Calculated properties

Mg3TeSe2 in Cc | the study of doping limits (r²SCAN+rVV10, against HSE06's band edges) | n-type doping limit below the conduction-band bottom: -0.49 eV | p-type doping limit above the valence-band top: 0.44 eV | lower doping limit: -0.49 eV
tetragonal ordered Cd0.2Zn0.8Te0.8S0.2 in I-4 | DFT (r2SCAN) | shear modulus: 24 GPa | Young's modulus: 62 GPa
orthorhombic cobalt digermanide in Cmce | DFT-PBEsol | density: 8.07 g/cm³ | energy above competing phases: -8 meV/atom | states at Fermi level: 0.37 per eV per atom; vs expt.: CoGe2 (face-centered orthorhombic): density 7.5 g/cm³
cubic W7Ta24Ge in Fm-3m | DFT (r2SCAN) | magnetic moment: 0.0 μB per atom
tetragonal AlRe in P4/nmm | DFT (r2SCAN) | bulk modulus: 238 GPa
tetragonal Bi2Sr4O in I4mm, Y_Sr | the study of a defect (r²SCAN+rVV10, against HSE06's band edges) | defect's formation energy in mid-gap, under the growth that favours it: -0.02 eV | defect's formation energy in mid-gap on its cheapest site, under the growth that favours it: -0.02 eV
tetragonal Ga4Co5Fe in P4/mmm | DFT (r2SCAN) | elongation of the equilibrium shape: 1.04 | flatness of the equilibrium shape: 1 | mean surface energy of the equilibrium shape: 1.84 J/m² | formation energy of a 5 nm particle: -0.025 eV per atom | sphericity of the equilibrium shape: 0.92
monoclinic Ta8InLa7O8N16(001) in Cm | DFT (r2SCAN) (remark: may be polar) | surface energy: 1.6 J/m²